Simulation summary

A Ge dangling bond (backed by three Ge) (charge -1; 0.3 Å into the amorphous GeO2 from the interface; nearest its centre are Ge at 0.0 Å, Ge at 2.5 Å and Ge at 2.6 Å) in a stack of atomistic model 2 of GeO$_2$ on the (001) surface of germanium was studied in PBEsol on HSE06 geometries (remark: atoms' shifts narrowly missed their lab check; one small model of the interface), where its initial-state Ge 2p binding-energy shift caused by the defect (one atom 0.0 Å from the defect's centre) equals -0.83 eV, its initial-state Ge 2p binding-energy shift caused by the defect (one atom 2.5 Å from the defect's centre) equals -0.45 eV, its initial-state Ge 2p binding-energy shift caused by the defect (one atom 2.6 Å from the defect's centre, the lower in value of 2 sorts there) equals -0.60 eV, its initial-state Ge 2p binding-energy shift caused by the defect (one atom 2.6 Å from the defect's centre, the higher in value of 2 sorts there) equals -0.46 eV, its initial-state O 1s binding-energy shift caused by the defect (one atom 3.0 Å from the defect's centre) equals -0.10 eV and its initial-state O 1s binding-energy shift caused by the defect (one atom 3.5 Å from the defect's centre) equals -0.21 eV.
Within G0W0@ωB97X-D3(BJ)//ωB97X-D3(BJ), gaseous AlMe2(OMe) (name: methoxodimethylaluminium) (remark: not checked against measurements) is found to have a binding energy of occupied level 2 (counted from the highest, with levels of like energy grouped) of 10.7 eV, a binding energy of occupied level 3 (counted from the highest, with levels of like energy grouped) of 11.0 eV, a binding energy of occupied level 4 (counted from the highest, with levels of like energy grouped) of 12.3 eV, a binding energy of occupied level 5 (counted from the highest, with levels of like energy grouped) of 13.8 eV, a binding energy of occupied level 6 (counted from the highest, with levels of like energy grouped) of 14.0 eV and a binding energy of occupied level 7 (counted from the highest, with levels of like energy grouped) of 15.1 eV.
Within rev-vdW-DF2//r2SCAN+rVV10, the removal of one surface atom as WO2Br2(g) on initially bare monoclinic WO$_3$ (001) surface at a HBr coverage of 1.8 nm⁻² (cell area 1.08 nm²) (remark: not checked against measurements; an upper bound) is found to have a removal energy (at the easiest site found, with any ligands taken from the surface) of 3.84 eV.
Within B3LYP-D4/C-PCM with no outer waters, aqueous [MoO2(C3H2O4)(C3H3O4)(H2O)]⁻ (distorted octahedral, singlet, ligand bound by 3 carboxyl O, protonated at carboxyl O; ligand, in any protonation state: malonate) is found to have a highest harmonic wavenumber of 3798 cm-1.
oxygen vacancy in amorphous mixed In–Nb oxide, metal ratio In:Nb = 5:1 (mean over sites, E$_F$ = E$_c$, versus ½O$_2$) was studied in hybrid DFT (HSE06) (remark: a learned potential made the glass; not checked against measurements; single trapped electrons weren't searched, and may be lower in hybrids; some of its traps are shallow in r2SCAN, and may ionise in a larger cell; at some sites another trap is over 1 eV lower), where its formation energy (charge 0) equals 3.56 eV.
Within ωB97M-V/SMD//B3LYP-D4, the first transition state for In–N bond cleavage in In(OH)F(H$_2$O)-NHIn(OH)$_2$(H$_2$O) (InN cluster model) by HF in water (3 further explicit waters, etchant at 1 mol/L, a path on which the metal first binds the new group; at this point: In-F forms) is found to have a In-N Wiberg bond order (bond to the leaving group) of 0.47, an intrinsic atomic orbital charge on the central In of 1.55 e, an intrinsic atomic orbital charge on the leaving N of -0.99 e and a In-F Wiberg bond order (forming bond) of 0.16.
An O atom (bonded to H and C; donating an H bond to N) of intact adsorbed hexafluoroacetylacetone (enol) on bare AlN(10-10) (coverage 1.08 per nm²) was studied in r2SCAN on r2SCAN+rVV10 geometries (remark: at best metastable, as a reacted form is lower), where its Bader charge of O (ground state) equals -1.21 e, its Bader charge of O (with the core hole, counting its charge) equals -0.73 e and its adsorbate's gain of Bader electrons with the core hole (which overstates the charge transfer) equals 0.31.
the reaction NH3* → NH2* + H* on Ir(111) precovered with 9.7 O per nm² (1.03 nm² cell) was studied in harmonic transition-state theory on RPBE//rev-vdW-DF2 (remark: the barrier may be too high, as the path starts above the reactants' lowest state; the layer rearranges into a higher form than its reference, and a lower one may exist; the search may have missed a lower arrangement of the layer), where its log10 of the reaction probability per collision from the gas (300 °C, if the layer doesn't block it) equals -15.3.
Within DFT (r2SCAN), an interstitial Pt atom in zincblende GaAs (in the most stable geometry along its diffusion pathway) (remark: this method missed its lab check) is found to have a relaxation volume (charge 0) of 17.5 Å³.
AlH2(dmap) adsorbed on Al-terminated Ni2Al3(10-11) (dmap: 1-dimethylamino-2-propoxide) was studied in optB88-vdW//rev-vdW-DF2 (remark: the same calculation in rev-vdW-DF2 missed its lab check), where its adsorption energy (negative if bound) equals -2.54 eV and its formation energy (against Al(s), CH4(g), H2O(g), NH3(g) and H2(g)) equals 0.91 eV.
An O atom (bonded to 1 Ga and 2 Zn at 1.79 to 1.96 Å) (the lower in coupling of 2 such) in amorphous Ga-Zn oxide (Ga:Zn = 1:2) (defect-free, quenched sample 6) was studied in LAK on r2SCAN geometries (remark: such values missed their lab check; a learned potential made the glass), where its quadrupole coupling C_Q of ¹⁷O equals 4.39 MHz.
an interstitial metal atom, Be, in organosilicate low-k dielectric (SiCOH) with [CH3]/[Si] = 2/3 (in charge state 0, mean value across supercells) was studied in HSE06 on r2SCAN geometries (remark: not checked against measurements; the glass is a bond-switching model; charge or spin leaves the guest in some cells; a lower path may be missing), where its barrier to migrate 10 Å from its lowest site equals 3.42 eV.
The O–vacancy complex (O$_{\mathrm{i}}$–V$_{\mathrm{Al}}$) in Al$_8$Mo$_3$ (C2/m) (V_Al on Wyckoff 4i with nearest neighbor Mo at 2.55 Å, β = 101°) was studied in LAK + defect scattering theory (remark: not checked against measurements; only the initial slope, as a whole at.% may add far less; may not be converged with the cell's size), where its residual resistivity in the dilute limit (averaged over directions) equals 3950 μΩ cm per at.%.
O-site F in hexagonal La$_2$O$_3$ (P$\bar{3}$m1) (O site, CN = 6 (La), d$_{avg}$ = 2.73 Å, M = 0 μB (q = +1), 1 μB (q = 0)) was studied in DD-r2SCAN (remark: from an extrapolated curve; such values missed their lab check), where its relaxation energy (charge 0, from the geometry of charge +1) equals 0.91 eV and its Huang Rhys factor (charge 0, from the geometry of charge +1) equals 26.
Within B2GP-PLYP-D3(BJ)//ωB97X-D3(BJ), the gas-phase ion-pair formation e⁻ + SiBr(NMe2)2 → SiBr(NMe2)⁻ + NMe2⁺ (rearranged) + e⁻ (remark: not checked against measurements) is found to have a thermochemical threshold energy at 0 K of 7.34 eV.
diffusion of the Si vacancy along the coincidence interface of Si-terminated NiSi2(111) with Ta-terminated WC-type TaN(0001) (7:12 surface unit cells, twist angle 10.9°, in-plane strain in TaN of -1% and -1%) was studied in RPBE (remark: the same calculation in r2SCAN missed its lab check; an idealized interface), where its segregation energy from the same defect in bulk NiSi2 (negative if bound) equals -0.02 eV.
Within RPBE//rev-vdW-DF2, SiH$_3$CH$_3$* → CH$_3$* + SiH$_3$* on silicon-terminated tetragonal MoSi$_2$(112) with 4.0 preadsorbed N(CH$_3$)$_2$/nm² (A = 1.24 nm²) (remark: not checked against measurements; an adsorbed state may be short-lived) is found to have a reaction energy (each species adsorbed separately) of 0.59 eV.
Within LAK ΔSCF on r2SCAN geometries, an O atom (neighbours Zn at 1.94 Å (which has 4 O), Zn at 1.99 Å (4 O), Zn at 2.06 Å (4 O), Zn at 2.07 Å (4 O); 3.94 Å from the defect) at an O vacancy (charge 0; the missing O was bonded to 4 Zn; nearest metals Zn at 1.2 Å, Zn at 1.5 Å, Zn at 2.6 Å, Zn at 3.0 Å and Zn at 3.0 Å) in indium zinc oxide (amorphous, 1 In per 3 Zn) (remark: not checked against measurements; a learned potential made the glass; it may ionize in a larger cell; includes a lasting rearrangement of the glass) is found to have a core-level O 1s binding-energy shift (relative to its element's mean in the defect-free film) of 0.14 eV.
The reaction Cu(acac)2 → Cu(acac)* + acac* (dissociative adsorption) on clean Mo(110) (surface supercell of 1.12 nm²) was studied in r2SCAN+rVV10 (remark: crowded by its periodic images; the saddle covers only a later part of the step; the saddle may be that of another motion), where its zero-point correction to the activation barrier (from the adsorbed state) equals 0.01 eV.
Within rev-vdW-DF2, the reaction HfF4(g) + 3/2 (CH3)3CNH2(g) → HfN(s) + CH3C(CH2)CH3(g) + 1/2 CH3C(CH3)NH(g) + 1/4 C2H4(g) + 4 HF(g) (remark: this method missed its lab check, putting depositions too far uphill) is found to have an electronic reaction energy of 5.08 eV, a reaction free energy with each gas at 1 bar (200 °C) of 2.68 eV, a reaction free energy with each gas at 1 bar (300 °C) of 2.24 eV and a reaction free energy with each gas at 1 bar (400 °C) of 1.79 eV.
An O atom (bonded to 1 In and 3 Ga; to 1 In and 2 Ga without the defect; 3.23 Å from the defect) at an O vacancy holding two H (charge +2; as one H on metal and a hydroxyl; the missing O was bonded to 2 In and 2 Ga; nearest metals Ga at 1.7 Å, In at 2.3 Å, In at 2.4 Å, Ga at 2.6 Å and In at 3.5 Å) in amorphous In-Ga-Zn-O (In:Ga:Zn = 3:2:1) was studied in DFT (r2SCAN) (remark: such values missed their lab check; a learned potential made the glass; the sign means little, as η is near 1), where its quadrupole coupling C_Q of ¹⁷O equals 1.41 MHz and its field-gradient asymmetry η equals 0.96.
The band of the Si-O stretch of O bonded to Mg and Si (the lower in wavenumber of 2 such; one mode per cell) at the reacting site before the step Mg-O-H* + Hf(NMe2)4 → Mg-O-Hf(NMe2)3* + HNMe2 (earlier: MgCp2 binds at O-H and loses Cp as CpH, then H2O replaces the grafted group's Cp with OH, releasing CpH) on SiO$_2$(101) (α-cristobalite, 4.9 single silanols/nm²) (simulation cell of 1.6 nm²) was studied in DFT (PBEsol) (remark: not checked against measurements; other bonds also changed, which the equation doesn't show), where its infrared intensity (per cell, field normal to the surface) equals 49 km/mol.
Within B3LYP-D4/C-PCM, the Si–N bond-breaking reaction of SiF$_3$-N(SiH$_3$)$_2$ (a cluster representing silicon nitride) with HF and acetic acid in water (3 extra explicit H2O, [preassociated etchant] = 1 M, associative mechanism) (remark: this method missed its lab check; another of the molecules may react from a side branch more easily; ωB97M-V's Si-N barriers are far below those from measured etch rates) is found to have a Gibbs energy rise at 25 °C (between the two points that set ωB97M-V's barrier) of 29.7 kJ/mol.
An In atom (bonded to 5 O at 2.07 to 2.32 Å) in amorphous In$_2$O$_3$ (a-In$_2$O$_3$) (quenched structure 5, no defects) was studied in LAK on r2SCAN geometries (remark: such values missed their lab check, which had only other elements; a learned potential made the glass; the sign means little, as η is near 1), where its quadrupole coupling C_Q of ¹¹⁵In equals 96 MHz.